Relaxed structures from a DFT study of these cases, among others:
- the reaction 1/2 O2(g) → O(surface) on initially bare diamond(100), with symmetric dimers (2×1), after adsorbing 1.0 O per nm²
- the reaction O(g) → O(surface) on initially bare diamond(100), with symmetric dimers (2×1), after adsorbing 1.0 O per nm²
- the reaction H2O(g) → O(surface) + H2(g) on initially bare diamond(100), with symmetric dimers (2×1), after adsorbing 1.0 O per nm²
- the removal of one surface atom as C(g) on initially bare diamond(100), with symmetric dimers (2×1), after adsorbing 1.0 O per nm²
- the removal of one surface atom as CO(g) on initially bare diamond(100), with symmetric dimers (2×1), after adsorbing 1.0 O per nm²
- the removal of one surface atom as C(g) on bare diamond(100), with symmetric dimers (2×1)
- the reaction 1/2 O2(g) → O(surface) on initially bare diamond(100), with symmetric dimers (2×1), after adsorbing 4.0 O per nm²
- the reaction O(g) → O(surface) on initially bare diamond(100), with symmetric dimers (2×1), after adsorbing 4.0 O per nm²

They can include metastable forms and reference structures, such as a clean host or a free molecule. Learned potentials proposed many of the starting structures, and made any amorphous part.

The surface at one coverage (C128H16O), relaxed in r2SCAN+rVV10 with the first 64 atoms held:
145
Lattice="10.0616 0 0 0 10.0616 0 0 0 27" pbc="T T F"
H 0.001 0.067 2
H 2.516 0.067 2
H 5.032 0.066 2
H 7.547 0.067 2
H 0.001 2.549 2.038
H 2.516 2.549 2.038
H 5.032 2.549 2.038
H 7.547 2.549 2.038
H 0 5.096 2.001
H 2.516 5.096 2.001
H 5.031 5.096 2.001
H 7.546 5.096 2.001
H 0 7.579 2.038
H 2.516 7.579 2.038
H 5.031 7.579 2.038
H 7.546 7.579 2.038
C 0.001 0.481 3.013
C 2.516 0.481 3.013
C 5.032 0.481 3.013
C 7.547 0.481 3.013
C 0.001 2.103 3.038
C 2.516 2.103 3.038
C 5.032 2.103 3.038
C 7.547 2.103 3.038
C 0.001 5.511 3.013
C 2.516 5.511 3.014
C 5.031 5.511 3.014
C 7.547 5.511 3.014
C 0 7.133 3.038
C 2.516 7.133 3.038
C 5.031 7.133 3.038
C 7.547 7.133 3.038
C 1.258 0.115 3.818
C 3.774 0.115 3.818
C 6.289 0.115 3.818
C 8.805 0.115 3.818
C 1.258 5.146 3.818
C 3.774 5.146 3.818
C 6.289 5.146 3.818
C 8.804 5.146 3.818
C 1.258 2.451 3.853
C 3.774 2.451 3.853
C 6.289 2.451 3.853
C 8.805 2.451 3.853
C 1.258 7.481 3.852
C 3.774 7.481 3.853
C 6.289 7.481 3.853
C 8.804 7.481 3.853
C 1.258 3.819 4.641
C 3.774 3.819 4.641
C 6.289 3.819 4.641
C 8.804 3.819 4.641
C 1.258 8.85 4.641
C 3.774 8.85 4.641
C 6.289 8.85 4.641
C 8.804 8.85 4.641
C 1.258 1.255 4.829
C 3.774 1.255 4.829
C 6.289 1.255 4.829
C 8.805 1.255 4.829
C 1.258 6.286 4.829
C 3.774 6.286 4.83
C 6.289 6.286 4.83
C 8.804 6.286 4.83
C 0.001 3.82 5.566
C 2.515 3.82 5.567
C 5.031 3.821 5.566
C 7.547 3.82 5.567
C 0.001 8.851 5.565
C 2.516 8.851 5.565
C 5.031 8.851 5.565
C 7.546 8.851 5.565
C 0.001 1.259 5.682
C 2.516 1.258 5.682
C 5.031 1.258 5.681
C 7.547 1.258 5.682
C 0 6.289 5.681
C 2.516 6.289 5.68
C 5.031 6.289 5.681
C 7.546 6.289 5.68
C 0.001 2.564 6.443
C 2.513 2.563 6.444
C 5.031 2.564 6.44
C 7.55 2.563 6.444
C 0 7.595 6.439
C 2.516 7.595 6.439
C 5.031 7.595 6.44
C 7.546 7.595 6.439
C 0 0.014 6.596
C 2.517 0.013 6.596
C 5.031 0.014 6.598
C 7.546 0.013 6.596
C 0 5.045 6.597
C 2.517 5.045 6.596
C 5.031 5.045 6.598
C 7.546 5.045 6.596
C 1.254 2.566 7.287
C 3.773 2.566 7.279
C 6.289 2.566 7.279
C 8.809 2.566 7.287
C 1.259 7.597 7.277
C 3.774 7.597 7.278
C 6.289 7.597 7.278
C 8.804 7.597 7.277
C 1.26 0.012 7.535
C 3.774 0.013 7.538
C 6.289 0.013 7.538
C 8.802 0.012 7.535
C 1.261 5.046 7.535
C 3.774 5.045 7.538
C 6.289 5.045 7.538
C 8.802 5.046 7.535
C 1.265 1.373 8.322
C 3.774 1.374 8.325
C 6.289 1.374 8.325
C 8.798 1.372 8.322
C 1.265 3.713 8.347
C 8.797 3.713 8.347
C 1.259 6.406 8.324
C 3.774 6.405 8.325
C 6.289 6.405 8.325
C 8.804 6.406 8.324
C 1.259 8.742 8.349
C 3.774 8.742 8.35
C 6.289 8.742 8.35
C 8.804 8.742 8.349
C 3.774 3.711 8.35
C 6.289 3.711 8.35
C 0 1.792 9.05
C 2.517 1.838 9.013
C 5.031 1.839 9.014
C 7.546 1.838 9.013
C 2.517 3.235 9.029
C 5.031 3.235 9.029
C 7.546 3.235 9.029
C 0 6.87 9.012
C 2.516 6.87 9.013
C 5.031 6.87 9.013
C 7.547 6.87 9.013
C 0 8.266 9.027
C 2.516 8.266 9.029
C 5.031 8.266 9.029
C 7.547 8.266 9.029
C 0 3.281 9.066
O 0 2.525 10.275

The surface at one coverage (C128H16O4), relaxed in r2SCAN+rVV10 with the first 64 atoms held:
148
Lattice="10.0616 0 0 0 10.0616 0 0 0 27" pbc="T T F"
H 0.001 0.067 2
H 2.516 0.067 2
H 5.032 0.066 2
H 7.547 0.067 2
H 0.001 2.549 2.038
H 2.516 2.549 2.038
H 5.032 2.549 2.038
H 7.547 2.549 2.038
H 0 5.096 2.001
H 2.516 5.096 2.001
H 5.031 5.096 2.001
H 7.546 5.096 2.001
H 0 7.579 2.038
H 2.516 7.579 2.038
H 5.031 7.579 2.038
H 7.546 7.579 2.038
C 0.001 0.481 3.013
C 2.516 0.481 3.013
C 5.032 0.481 3.013
C 7.547 0.481 3.013
C 0.001 2.103 3.038
C 2.516 2.103 3.038
C 5.032 2.103 3.038
C 7.547 2.103 3.038
C 0.001 5.511 3.013
C 2.516 5.511 3.014
C 5.031 5.511 3.014
C 7.547 5.511 3.014
C 0 7.133 3.038
C 2.516 7.133 3.038
C 5.031 7.133 3.038
C 7.547 7.133 3.038
C 1.258 0.115 3.818
C 3.774 0.115 3.818
C 6.289 0.115 3.818
C 8.805 0.115 3.818
C 1.258 5.146 3.818
C 3.774 5.146 3.818
C 6.289 5.146 3.818
C 8.804 5.146 3.818
C 1.258 2.451 3.853
C 3.774 2.451 3.853
C 6.289 2.451 3.853
C 8.805 2.451 3.853
C 1.258 7.481 3.852
C 3.774 7.481 3.853
C 6.289 7.481 3.853
C 8.804 7.481 3.853
C 1.258 3.819 4.641
C 3.774 3.819 4.641
C 6.289 3.819 4.641
C 8.804 3.819 4.641
C 1.258 8.85 4.641
C 3.774 8.85 4.641
C 6.289 8.85 4.641
C 8.804 8.85 4.641
C 1.258 1.255 4.829
C 3.774 1.255 4.829
C 6.289 1.255 4.829
C 8.805 1.255 4.829
C 1.258 6.286 4.829
C 3.774 6.286 4.83
C 6.289 6.286 4.83
C 8.804 6.286 4.83
C 0.002 3.818 5.565
C 2.516 3.822 5.567
C 5.03 3.818 5.565
C 7.547 3.817 5.559
C 5.037 8.847 5.572
C 7.547 8.848 5.56
C 10.057 8.847 5.572
C 2.516 8.851 5.568
C 0.001 1.26 5.679
C 2.516 1.258 5.682
C 5.031 1.26 5.679
C 7.547 1.26 5.671
C 2.516 6.291 5.686
C 5.035 6.293 5.688
C 7.547 6.287 5.675
C 10.058 6.293 5.688
C 2.516 2.565 6.439
C 5.037 2.562 6.448
C 7.547 2.562 6.434
C 10.056 2.562 6.447
C 2.516 7.596 6.449
C 7.547 7.587 6.439
C 5.05 7.593 6.468
C 10.043 7.593 6.468
C 0.004 0.014 6.584
C 2.516 0.012 6.6
C 5.028 0.014 6.584
C 7.547 0.018 6.571
C 0.006 5.04 6.587
C 2.516 5.048 6.605
C 5.026 5.04 6.587
C 7.547 5.038 6.579
C 1.259 2.566 7.279
C 3.773 2.566 7.279
C 6.309 2.561 7.288
C 8.785 2.561 7.288
C 1.249 7.603 7.292
C 3.782 7.603 7.292
C 6.351 7.592 7.326
C 8.742 7.592 7.326
C 1.255 0.014 7.538
C 3.777 0.014 7.538
C 6.281 0.02 7.497
C 8.812 0.02 7.497
C 1.256 5.047 7.544
C 3.776 5.047 7.544
C 6.275 5.03 7.502
C 8.818 5.03 7.502
C 1.258 1.373 8.322
C 3.774 1.373 8.322
C 6.294 1.362 8.303
C 8.8 1.362 8.303
C 6.294 3.711 8.336
C 8.799 3.711 8.336
C 1.251 6.413 8.339
C 3.781 6.413 8.339
C 6.302 6.374 8.321
C 8.791 6.374 8.321
C 6.344 8.774 8.318
C 8.75 8.774 8.318
C 1.257 3.709 8.353
C 3.775 3.709 8.353
C 1.24 8.748 8.36
C 3.792 8.748 8.36
C 2.516 1.835 9.015
C 5.038 1.835 8.997
C 10.056 1.835 8.997
C 2.516 3.233 9.034
C 5.04 3.225 9.015
C 10.054 3.225 9.015
C 2.516 6.883 9.023
C 5.059 6.886 9
C 10.035 6.886 9
C 2.516 8.274 9.04
C 5.083 8.271 9.034
C 10.011 8.271 9.033
C 7.547 1.732 9.084
C 7.547 3.303 9.103
O 7.547 8.765 9.116
C 7.547 6.305 9.183
O 7.547 6.042 10.354
C 7.546 1.899 10.608
O 7.547 3.291 10.552
O 7.547 1.216 11.57

The surface at one coverage (C128H16O8), relaxed in r2SCAN+rVV10 with the first 64 atoms held:
152
Lattice="10.0616 0 0 0 10.0616 0 0 0 27" pbc="T T F"
H 0.001 0.067 2
H 2.516 0.067 2
H 5.032 0.066 2
H 7.547 0.067 2
H 0.001 2.549 2.038
H 2.516 2.549 2.038
H 5.032 2.549 2.038
H 7.547 2.549 2.038
H 0 5.096 2.001
H 2.516 5.096 2.001
H 5.031 5.096 2.001
H 7.546 5.096 2.001
H 0 7.579 2.038
H 2.516 7.579 2.038
H 5.031 7.579 2.038
H 7.546 7.579 2.038
C 0.001 0.481 3.013
C 2.516 0.481 3.013
C 5.032 0.481 3.013
C 7.547 0.481 3.013
C 0.001 2.103 3.038
C 2.516 2.103 3.038
C 5.032 2.103 3.038
C 7.547 2.103 3.038
C 0.001 5.511 3.013
C 2.516 5.511 3.014
C 5.031 5.511 3.014
C 7.547 5.511 3.014
C 0 7.133 3.038
C 2.516 7.133 3.038
C 5.031 7.133 3.038
C 7.547 7.133 3.038
C 1.258 0.115 3.818
C 3.774 0.115 3.818
C 6.289 0.115 3.818
C 8.805 0.115 3.818
C 1.258 5.146 3.818
C 3.774 5.146 3.818
C 6.289 5.146 3.818
C 8.804 5.146 3.818
C 1.258 2.451 3.853
C 3.774 2.451 3.853
C 6.289 2.451 3.853
C 8.805 2.451 3.853
C 1.258 7.481 3.852
C 3.774 7.481 3.853
C 6.289 7.481 3.853
C 8.804 7.481 3.853
C 1.258 3.819 4.641
C 3.774 3.819 4.641
C 6.289 3.819 4.641
C 8.804 3.819 4.641
C 1.258 8.85 4.641
C 3.774 8.85 4.641
C 6.289 8.85 4.641
C 8.804 8.85 4.641
C 1.258 1.255 4.829
C 3.774 1.255 4.829
C 6.289 1.255 4.829
C 8.805 1.255 4.829
C 1.258 6.286 4.829
C 3.774 6.286 4.83
C 6.289 6.286 4.83
C 8.804 6.286 4.83
C 0.001 3.816 5.562
C 2.516 3.81 5.573
C 5.031 3.816 5.562
C 7.547 3.81 5.573
C 0.001 8.847 5.561
C 2.516 8.84 5.573
C 5.031 8.847 5.562
C 7.547 8.84 5.573
C 0.001 1.26 5.676
C 2.516 1.267 5.685
C 5.031 1.26 5.676
C 7.547 1.267 5.685
C 0 6.291 5.676
C 2.516 6.298 5.685
C 5.031 6.291 5.676
C 7.547 6.298 5.685
C 0.001 2.559 6.449
C 5.031 2.559 6.449
C 0.001 7.59 6.449
C 5.031 7.59 6.449
C 2.516 2.557 6.493
C 7.547 2.557 6.493
C 2.516 7.587 6.493
C 7.547 7.587 6.493
C 0.001 0.01 6.568
C 2.516 0.009 6.554
C 5.031 0.01 6.568
C 7.547 0.009 6.554
C 0 5.04 6.568
C 2.516 5.04 6.555
C 5.031 5.04 6.568
C 7.547 5.04 6.555
C 1.204 2.559 7.339
C 3.828 2.559 7.339
C 6.235 2.559 7.339
C 8.859 2.559 7.339
C 1.204 7.59 7.339
C 3.828 7.59 7.339
C 6.234 7.59 7.339
C 8.859 7.59 7.339
C 1.286 0.009 7.476
C 3.746 0.009 7.476
C 6.317 0.009 7.476
C 8.777 0.009 7.476
C 1.286 5.04 7.476
C 3.746 5.04 7.476
C 6.317 5.04 7.476
C 8.777 5.04 7.476
C 1.251 1.331 8.311
C 3.781 1.331 8.311
C 6.282 1.331 8.311
C 8.812 1.331 8.311
C 1.252 3.749 8.332
C 3.78 3.749 8.332
C 6.282 3.749 8.332
C 8.811 3.749 8.332
C 1.251 6.362 8.311
C 3.781 6.362 8.311
C 6.282 6.362 8.311
C 8.812 6.362 8.311
C 1.252 8.78 8.332
C 3.78 8.78 8.332
C 6.282 8.78 8.332
C 8.811 8.78 8.332
C 2.516 1.839 8.991
C 7.547 1.839 8.991
C 2.516 3.231 9.006
C 7.547 3.231 9.006
C 2.516 6.87 8.991
C 7.547 6.87 8.991
C 2.516 8.262 9.006
C 7.547 8.262 9.006
C 0.001 1.303 9.184
C 5.031 1.303 9.184
C 0.001 3.775 9.195
C 5.031 3.775 9.195
C 0.001 6.334 9.184
C 5.031 6.334 9.184
C 0.001 8.806 9.195
C 5.031 8.806 9.195
O 0.001 0.029 9.997
O 5.031 0.029 9.997
O 0.001 2.535 10.028
O 5.031 2.535 10.028
O 0.001 5.06 9.997
O 5.031 5.06 9.997
O 0.001 7.566 10.028
O 5.031 7.566 10.028

The surface at one coverage (C128H16O8), relaxed in r2SCAN+rVV10 with the first 64 atoms held:
152
Lattice="10.0616 0 0 0 10.0616 0 0 0 27" pbc="T T F"
H 0.001 0.067 2
H 2.516 0.067 2
H 5.032 0.066 2
H 7.547 0.067 2
H 0.001 2.549 2.038
H 2.516 2.549 2.038
H 5.032 2.549 2.038
H 7.547 2.549 2.038
H 0 5.096 2.001
H 2.516 5.096 2.001
H 5.031 5.096 2.001
H 7.546 5.096 2.001
H 0 7.579 2.038
H 2.516 7.579 2.038
H 5.031 7.579 2.038
H 7.546 7.579 2.038
C 0.001 0.481 3.013
C 2.516 0.481 3.013
C 5.032 0.481 3.013
C 7.547 0.481 3.013
C 0.001 2.103 3.038
C 2.516 2.103 3.038
C 5.032 2.103 3.038
C 7.547 2.103 3.038
C 0.001 5.511 3.013
C 2.516 5.511 3.014
C 5.031 5.511 3.014
C 7.547 5.511 3.014
C 0 7.133 3.038
C 2.516 7.133 3.038
C 5.031 7.133 3.038
C 7.547 7.133 3.038
C 1.258 0.115 3.818
C 3.774 0.115 3.818
C 6.289 0.115 3.818
C 8.805 0.115 3.818
C 1.258 5.146 3.818
C 3.774 5.146 3.818
C 6.289 5.146 3.818
C 8.804 5.146 3.818
C 1.258 2.451 3.853
C 3.774 2.451 3.853
C 6.289 2.451 3.853
C 8.805 2.451 3.853
C 1.258 7.481 3.852
C 3.774 7.481 3.853
C 6.289 7.481 3.853
C 8.804 7.481 3.853
C 1.258 3.819 4.641
C 3.774 3.819 4.641
C 6.289 3.819 4.641
C 8.804 3.819 4.641
C 1.258 8.85 4.641
C 3.774 8.85 4.641
C 6.289 8.85 4.641
C 8.804 8.85 4.641
C 1.258 1.255 4.829
C 3.774 1.255 4.829
C 6.289 1.255 4.829
C 8.805 1.255 4.829
C 1.258 6.286 4.829
C 3.774 6.286 4.83
C 6.289 6.286 4.83
C 8.804 6.286 4.83
C 0.007 3.814 5.571
C 2.516 3.819 5.562
C 5.025 3.814 5.571
C 7.547 3.817 5.563
C 2.516 8.848 5.562
C 5.038 8.845 5.571
C 7.547 8.849 5.561
C 10.056 8.845 5.571
C 0.005 1.264 5.685
C 2.516 1.256 5.676
C 5.027 1.264 5.685
C 7.547 1.263 5.676
C 2.516 6.293 5.676
C 5.036 6.294 5.686
C 7.547 6.286 5.676
C 10.058 6.294 5.685
C 2.516 2.557 6.438
C 7.547 2.563 6.445
C 2.516 7.594 6.444
C 7.547 7.587 6.438
C 0.013 2.561 6.475
C 5.018 2.561 6.475
C 5.044 7.591 6.475
C 10.049 7.591 6.475
C 2.516 0.005 6.581
C 5.034 0.009 6.574
C 7.547 0.022 6.577
C 10.06 0.009 6.574
C 0.003 5.04 6.574
C 5.029 5.04 6.574
C 7.547 5.036 6.582
C 2.516 5.053 6.577
C 1.32 2.561 7.326
C 3.712 2.561 7.326
C 6.3 2.567 7.302
C 8.793 2.567 7.302
C 1.269 7.598 7.302
C 3.763 7.598 7.302
C 6.351 7.592 7.326
C 8.743 7.592 7.326
C 1.241 0 7.502
C 3.791 0 7.502
C 6.279 0.022 7.501
C 8.814 0.022 7.501
C 6.272 5.031 7.503
C 8.822 5.031 7.502
C 1.248 5.053 7.502
C 3.783 5.053 7.502
C 1.27 1.341 8.318
C 3.762 1.341 8.318
C 6.287 1.369 8.317
C 8.807 1.369 8.317
C 1.312 3.741 8.319
C 3.72 3.741 8.319
C 6.276 3.717 8.347
C 8.818 3.717 8.347
C 1.256 6.4 8.317
C 3.776 6.4 8.317
C 6.301 6.372 8.318
C 8.793 6.372 8.318
C 1.245 8.748 8.347
C 3.787 8.748 8.347
C 6.343 8.772 8.319
C 8.751 8.772 8.319
C 0.021 1.849 8.984
C 5.011 1.849 8.984
C 0.043 3.23 9.021
C 4.989 3.23 9.021
C 5.051 6.88 8.984
C 10.042 6.88 8.984
C 5.073 8.261 9.021
C 10.02 8.261 9.021
C 7.547 1.742 9.097
C 7.547 3.311 9.12
O 2.516 3.732 9.117
C 2.516 6.773 9.097
C 2.516 8.342 9.12
O 7.547 8.763 9.117
C 2.516 1.272 9.184
C 7.547 6.303 9.184
O 2.516 1.014 10.353
O 7.547 6.045 10.353
C 7.547 1.905 10.624
O 7.547 3.3 10.563
C 2.516 6.936 10.624
O 2.516 8.331 10.563
O 7.547 1.219 11.579
O 2.516 6.25 11.579

The surface at one coverage (C128H16O16), relaxed in r2SCAN+rVV10 with the first 64 atoms held:
160
Lattice="10.0616 0 0 0 10.0616 0 0 0 27" pbc="T T F"
H 0.001 0.067 2
H 2.516 0.067 2
H 5.032 0.066 2
H 7.547 0.067 2
H 0.001 2.549 2.038
H 2.516 2.549 2.038
H 5.032 2.549 2.038
H 7.547 2.549 2.038
H 0 5.096 2.001
H 2.516 5.096 2.001
H 5.031 5.096 2.001
H 7.546 5.096 2.001
H 0 7.579 2.038
H 2.516 7.579 2.038
H 5.031 7.579 2.038
H 7.546 7.579 2.038
C 0.001 0.481 3.013
C 2.516 0.481 3.013
C 5.032 0.481 3.013
C 7.547 0.481 3.013
C 0.001 2.103 3.038
C 2.516 2.103 3.038
C 5.032 2.103 3.038
C 7.547 2.103 3.038
C 0.001 5.511 3.013
C 2.516 5.511 3.014
C 5.031 5.511 3.014
C 7.547 5.511 3.014
C 0 7.133 3.038
C 2.516 7.133 3.038
C 5.031 7.133 3.038
C 7.547 7.133 3.038
C 1.258 0.115 3.818
C 3.774 0.115 3.818
C 6.289 0.115 3.818
C 8.805 0.115 3.818
C 1.258 5.146 3.818
C 3.774 5.146 3.818
C 6.289 5.146 3.818
C 8.804 5.146 3.818
C 1.258 2.451 3.853
C 3.774 2.451 3.853
C 6.289 2.451 3.853
C 8.805 2.451 3.853
C 1.258 7.481 3.852
C 3.774 7.481 3.853
C 6.289 7.481 3.853
C 8.804 7.481 3.853
C 1.258 3.819 4.641
C 3.774 3.819 4.641
C 6.289 3.819 4.641
C 8.804 3.819 4.641
C 1.258 8.85 4.641
C 3.774 8.85 4.641
C 6.289 8.85 4.641
C 8.804 8.85 4.641
C 1.258 1.255 4.829
C 3.774 1.255 4.829
C 6.289 1.255 4.829
C 8.805 1.255 4.829
C 1.258 6.286 4.829
C 3.774 6.286 4.83
C 6.289 6.286 4.83
C 8.804 6.286 4.83
C 0.001 3.805 5.569
C 2.516 3.806 5.566
C 5.031 3.805 5.569
C 7.547 3.806 5.566
C 0.001 8.836 5.568
C 2.516 8.837 5.566
C 5.031 8.836 5.568
C 7.547 8.837 5.566
C 0.001 1.268 5.68
C 2.516 1.268 5.681
C 5.031 1.268 5.68
C 7.547 1.268 5.681
C 0 6.299 5.68
C 2.516 6.299 5.681
C 5.031 6.298 5.68
C 7.547 6.298 5.681
C 0.001 0.004 6.526
C 5.031 0.004 6.526
C 0.001 2.552 6.506
C 2.516 2.558 6.503
C 5.031 2.552 6.506
C 7.547 2.558 6.503
C 0.001 5.035 6.527
C 2.516 5.03 6.527
C 5.031 5.035 6.527
C 7.547 5.03 6.527
C 0.001 7.583 6.506
C 2.516 7.589 6.503
C 5.031 7.583 6.506
C 7.547 7.589 6.503
C 2.516 10.06 6.527
C 7.547 10.06 6.527
C 1.256 0 7.416
C 3.776 0 7.416
C 6.287 0 7.416
C 8.807 0 7.416
C 1.261 2.557 7.395
C 3.771 2.557 7.395
C 6.292 2.557 7.395
C 8.802 2.557 7.395
C 1.256 5.031 7.416
C 3.776 5.031 7.416
C 6.287 5.031 7.417
C 8.807 5.031 7.416
C 1.261 7.588 7.395
C 3.771 7.588 7.395
C 6.292 7.588 7.395
C 8.802 7.588 7.395
C 1.282 1.285 8.263
C 3.75 1.285 8.263
C 6.313 1.285 8.263
C 8.781 1.285 8.263
C 1.25 3.785 8.329
C 3.782 3.785 8.329
C 6.281 3.785 8.329
C 8.813 3.785 8.329
C 1.282 6.316 8.263
C 3.75 6.316 8.263
C 6.313 6.316 8.263
C 8.781 6.316 8.263
C 1.25 8.816 8.329
C 3.782 8.816 8.329
C 6.281 8.816 8.329
C 8.813 8.816 8.329
O 2.516 1.298 9.044
O 7.547 1.298 9.044
O 2.516 6.329 9.044
O 7.547 6.329 9.044
C 0.001 1.334 9.209
C 5.031 1.334 9.209
C 0.001 3.742 9.225
C 5.031 3.742 9.225
C 2.516 3.792 9.196
C 7.547 3.792 9.196
C 0.001 6.365 9.209
C 5.031 6.365 9.209
C 0.001 8.772 9.225
C 2.516 8.823 9.196
C 5.031 8.772 9.225
C 7.547 8.823 9.196
O 0.001 2.521 9.986
O 5.031 2.521 9.986
O 0.001 7.552 9.986
O 5.031 7.552 9.986
C 0.001 0.025 10.13
C 5.031 0.025 10.13
C 0.001 5.056 10.13
C 5.031 5.056 10.13
O 2.516 3.852 10.387
O 7.547 3.852 10.387
O 2.516 8.883 10.387
O 7.547 8.883 10.387
O 0.001 0.07 11.307
O 5.032 0.07 11.307
O 0.002 5.101 11.307
O 5.032 5.101 11.307

The surface at one coverage (C128H16O24), relaxed in r2SCAN+rVV10 with the first 64 atoms held:
168
Lattice="10.0616 0 0 0 10.0616 0 0 0 27" pbc="T T F"
H 0.001 0.067 2
H 2.516 0.067 2
H 5.032 0.066 2
H 7.547 0.067 2
H 0.001 2.549 2.038
H 2.516 2.549 2.038
H 5.032 2.549 2.038
H 7.547 2.549 2.038
H 0 5.096 2.001
H 2.516 5.096 2.001
H 5.031 5.096 2.001
H 7.546 5.096 2.001
H 0 7.579 2.038
H 2.516 7.579 2.038
H 5.031 7.579 2.038
H 7.546 7.579 2.038
C 0.001 0.481 3.013
C 2.516 0.481 3.013
C 5.032 0.481 3.013
C 7.547 0.481 3.013
C 0.001 2.103 3.038
C 2.516 2.103 3.038
C 5.032 2.103 3.038
C 7.547 2.103 3.038
C 0.001 5.511 3.013
C 2.516 5.511 3.014
C 5.031 5.511 3.014
C 7.547 5.511 3.014
C 0 7.133 3.038
C 2.516 7.133 3.038
C 5.031 7.133 3.038
C 7.547 7.133 3.038
C 1.258 0.115 3.818
C 3.774 0.115 3.818
C 6.289 0.115 3.818
C 8.805 0.115 3.818
C 1.258 5.146 3.818
C 3.774 5.146 3.818
C 6.289 5.146 3.818
C 8.804 5.146 3.818
C 1.258 2.451 3.853
C 3.774 2.451 3.853
C 6.289 2.451 3.853
C 8.805 2.451 3.853
C 1.258 7.481 3.852
C 3.774 7.481 3.853
C 6.289 7.481 3.853
C 8.804 7.481 3.853
C 1.258 3.819 4.641
C 3.774 3.819 4.641
C 6.289 3.819 4.641
C 8.804 3.819 4.641
C 1.258 8.85 4.641
C 3.774 8.85 4.641
C 6.289 8.85 4.641
C 8.804 8.85 4.641
C 1.258 1.255 4.829
C 3.774 1.255 4.829
C 6.289 1.255 4.829
C 8.805 1.255 4.829
C 1.258 6.286 4.829
C 3.774 6.286 4.83
C 6.289 6.286 4.83
C 8.804 6.286 4.83
C 0.001 3.808 5.588
C 2.516 3.807 5.554
C 5.031 3.808 5.588
C 7.547 3.807 5.554
C 0.001 8.838 5.554
C 2.516 8.839 5.588
C 5.031 8.838 5.554
C 7.547 8.839 5.588
C 2.516 1.246 5.678
C 7.547 1.246 5.678
C 0.001 1.287 5.678
C 5.031 1.287 5.678
C 0 6.277 5.678
C 2.516 6.318 5.678
C 5.031 6.277 5.678
C 7.547 6.318 5.678
C 0.001 0.04 6.498
C 5.031 0.04 6.499
C 2.516 2.517 6.463
C 7.547 2.517 6.463
C 0.001 2.577 6.535
C 5.031 2.577 6.535
C 2.516 5.071 6.499
C 7.547 5.071 6.499
C 0.001 7.548 6.463
C 5.031 7.548 6.463
C 2.516 7.608 6.535
C 7.547 7.608 6.535
C 0.001 5.015 6.574
C 5.031 5.015 6.574
C 2.516 10.046 6.574
C 7.547 10.046 6.573
C 1.211 0.009 7.436
C 3.821 0.009 7.436
C 6.242 0.009 7.436
C 8.852 0.009 7.436
C 1.306 2.55 7.388
C 3.726 2.55 7.388
C 6.337 2.55 7.388
C 8.757 2.55 7.388
C 1.306 5.04 7.437
C 3.726 5.039 7.437
C 6.337 5.04 7.436
C 8.757 5.04 7.436
C 1.21 7.581 7.388
C 3.821 7.581 7.388
C 6.241 7.581 7.388
C 8.852 7.581 7.388
C 1.657 3.775 8.248
C 3.375 3.775 8.248
C 6.688 3.775 8.248
C 8.405 3.775 8.248
C 0.859 8.806 8.247
C 4.173 8.805 8.248
C 5.89 8.806 8.248
C 9.203 8.806 8.247
C 1.249 1.298 8.316
C 3.783 1.298 8.316
C 6.28 1.298 8.315
C 8.814 1.298 8.315
C 1.268 6.329 8.315
C 3.764 6.329 8.316
C 6.298 6.329 8.316
C 8.795 6.329 8.315
C 2.516 1.302 9.174
C 7.547 1.303 9.173
C 0 1.517 9.19
C 5.031 1.517 9.19
C 0.001 6.334 9.173
C 5.031 6.333 9.174
C 2.516 6.548 9.19
C 7.547 6.548 9.19
O 1.151 3.728 9.534
O 3.88 3.728 9.534
O 6.182 3.729 9.533
O 8.912 3.729 9.533
O 1.366 8.76 9.533
O 3.667 8.759 9.534
O 6.396 8.759 9.534
O 8.697 8.76 9.533
C 0.001 2.971 9.813
C 5.031 2.971 9.813
C 2.516 8.002 9.813
C 7.547 8.002 9.813
O 0 0.708 10.325
O 5.032 0.708 10.325
O 2.515 5.739 10.325
O 7.548 5.739 10.325
O 2.516 1.435 10.361
O 7.547 1.437 10.36
O 0 6.468 10.36
O 5.031 6.466 10.361
O -0.001 2.78 11.163
O 5.033 2.78 11.163
O 2.515 7.811 11.163
O 7.548 7.811 11.163
C 5.04 1.439 11.479
C 10.054 1.439 11.479
C 2.508 6.47 11.479
C 7.556 6.47 11.479
O 5.05 0.993 12.56
O 10.044 0.993 12.56
O 2.497 6.024 12.56
O 7.566 6.024 12.56
